Calculated properties

At the PBEsol level, neutral antisite Mg on the Sn sublattice (site 2 of 4) in MgLa2Sn9 (P4/mmm) (24-atom cell, from the pure elements) shows an energy of formation of 0.28 eV.

According to PBEsol, Cd6S5Se (C222) has an average volume per atom of 25.2 Å3/atom.

At the HISS level, Sr3Bi2Se6 (R-3m) shows a theoretical largest gap near E_F of 1.463 eV and a theoretical electronic gap between occupied and empty levels of 1.463 eV.

According to PBEsol, a Hg-on-Ga substitution (site 2 of 2) in beta-Ga2Se3 (1 in 20) (remark: doubtful) has a net μ_spin per cell of 0.240 μB and a maximum spin magnetic moment on a single atom of 0.055 μB.

According to PET-MAD-S 1.6 (machine-learned potential), Cu3Zn (P6_3/mmc) has a formation energy from the elements of -0.09 eV per atom. As measured, Cu3Zn (phase not stated) has a formation enthalpy of -30.1 kJ/mol (298 K).

At the PET-MAD-S 1.6 (machine-learned potential) level, Al2B6P2Sb5As (Cm) shows an arithmetic mean of the Voigt and Reuss shear moduli of 59.74 GPa, a Hill Young's modulus E_H of 146.7 GPa, a highest phonon frequency at q = 0 for the cell used in the calculation of 663.7 cm^-1, a VRH Poisson's ratio of 0.228, a hardness (Vickers, empirical estimate) of 9.021 GPa and a polycrystalline P-wave velocity of 5.857 km s⁻¹.

According to PBEsol+DMFT, a Co-on-Ti substitution in D019 Ti3In (1 in 18) has a largest paramagnetic-state d-shell local moment at long times of 1.006 μB and a largest instantaneous d-shell magnetic moment of 1.701 μB.

At the HSE06 level, a vanadium-on-U substitution in K2UO4 (I4/mmm) (20% V) shows a theoretical largest gap near E_F of 3.028 eV, a theoretical electronic gap between occupied and empty levels of 0.364 eV, a net μ_spin per cell of 1 μB and a maximum spin magnetic moment on a single atom of 0.271 μB.

At the r2SCAN+rVV10 level, the (11-20) surface of SrTa2O6 (P-31m) (10.6 Å film) shows a theoretical lowest direct band-gap energy E_dir of 4.704 eV. As measured, bulk SrTa2O6 (orthorhombic, Pnma) has a band gap of 4.4 eV.

At the HSE06 level, an AgAlO2(110) slab (I-42d) (8.7 Å film) shows an ionization potential (IP) of 6.76 eV.

According to r2SCAN, a neutral Nb vacancy in Nb2Cr3Co (R-3m) (24-atom cell) has a mean density of states in a window of roughly ±0.4 eV centred on E_F of 1.161 states/eV per atom.

At the r2SCAN level, TaV2W3 (P4/mmm) shows a mean density of states in a window of roughly ±0.4 eV centred on E_F of 0.806 states/eV per atom.